First-principles data

| Compound | Case | Method | Remark | Net Bader charge per area of the lower CoSi2 [e/nm²] | Net Bader charge per area of the TaN [e/nm²] | Net Bader charge per area of the upper CoSi2 [e/nm²] |
|---|---|---|---|---|---|---|
| Si-terminated fluorite CoSi2(111) / about 5 Å of melt-quenched TaN / Si-terminated fluorite CoSi2(111) junction | lowest-energy of 3 small models, layers bottom-up, close-packed directions parallel, leads aligned | r2SCAN meta-GGA | a learned potential made the glass; the film has reacted with the leads | 1.7 | -0.1 | -1.6 |